Computed values

Within r²SCAN, TiBi [P213] is found to have a density of states within about 0.4 eV of the Fermi level of 0.643 states/eV per atom.
Within r2SCAN+SOC, rhombohedral In3Te4 [R-3m] is found to have a density of states within about 0.4 eV of the Fermi level of 0.211 states/eV per atom.
Within r2SCAN+SOC, monoclinic YRh2Pt [C2/m] is found to have a density of states within about 0.4 eV of the Fermi level of 0.656 states/eV per atom.
Within r²SCAN, monoclinic MnCoPt6Pd2Ni2 [Pm] is found to have a density of states within about 0.4 eV of the Fermi level of 0.808 states/eV per atom, a spin polarisation near the Fermi level of -31.73 % and a largest spin moment on one atom of 4.084 μB.
Within SCAN+rVV10, orthorhombic CaMgLaPt2 [F222] is found to have a density of states within about 0.4 eV of the Fermi level of 0.505 states/eV per atom and an energy of mixing from Mg2LaPt2 and Ca2LaPt2 in the I4/mmm structure of 20.05 meV/atom.
Within HISS, zinc incorporated on the manganese sublattice in orthorhombic MnAu2 [Pnma] (1 out of 8) is found to have a density of states within about 0.4 eV of the Fermi level of 0.263 states/eV per atom, a spin polarisation near the Fermi level of -1.91 %, a net spin moment of the cell of 4.522 μB and a largest spin moment on one atom of 4.581 μB.
Within HSE, a neutral nitrogen vacancy (site 3 of 4) in trigonal B3N2As [P3m1] (48-atom simulation cell) is found to have a density of states within about 0.4 eV of the Fermi level of 0.051 states/eV per atom.
Within SG4, monoclinic ZrNbTe4 [C2/m] is found to have a density of states within about 0.4 eV of the Fermi level of 0.577 states/eV per atom.
Within HSE, silicon incorporated on the gallium sublattice in tetragonal W2Rh9Ga [P4/mmm] (1 out of 4) is found to have a density of states within about 0.4 eV of the Fermi level of 0.392 states/eV per atom.
A neutral manganese vacancy in hexagonal MnHgSe2 [P63/mmc] (32-atom simulation cell) was studied in r2SCAN+rVV10, where its density of states within about 0.4 eV of the Fermi level equals 0.346 states/eV per atom, its spin polarisation near the Fermi level equals 24.99 %, its net spin moment of the cell equals 19.35 μB and its largest spin moment on one atom equals 3.394 μB.
Pt2Cu4Al [Cm] was studied in HSE, where its density of states within about 0.4 eV of the Fermi level equals 0.286 states/eV per atom.
Within HSE, fluorine incorporated on the nitrogen sublattice in cubic Ti4N [Pm-3m] (with 12.5% fluorine) is found to have a density of states within about 0.4 eV of the Fermi level of 0.634 states/eV per atom.
A neutral La vacancy in LaYZnAl [F-43m] (32-atom cell) was studied in TPSS, where its density of states within about 0.4 eV of the Fermi level equals 0.809 states/eV per atom.
A neutral C vacancy (next to 5 Nb and 1 Ta) in TiNb4TaC6 [P1] (36-atom cell) was studied in DFT-LDA, where its density of states within about 0.4 eV of the Fermi level equals 0.343 states/eV per atom.
Neutral antisite vanadium on the iridium sublattice in hexagonal V2IrC [P63/mmc] (32-atom simulation cell) was studied in r²SCAN, where its density of states within about 0.4 eV of the Fermi level equals 0.627 states/eV per atom.
Within GGA-PBEsol, a neutral Pt vacancy (10-fold site) in Pt5SnSb [P4/mmm] (28-atom cell) is found to have a density of states within about 0.4 eV of the Fermi level of 0.395 states/eV per atom.